gas-phase dissociative electron attachment e⁻ + Ta(NtBu)(NEt2)3 → Ta(NtBu)(NEt2)2 + NEt2⁻; ωB97M-V//ωB97X-D3(BJ) (remark: not checked against measurements); thermochemical threshold at 0 K: 3.32 eV